Calculated properties

| Crystal | Functional | Remark | Reaction energy (each species adsorbed separately) [eV] |
|---|---|---|---|
| CHCHO(a) → C₂H₂(a) + O(a) on the Ru(101̄5) facet | RPBE//rev-vdW-DF2 | not checked against measurements | -1.11 |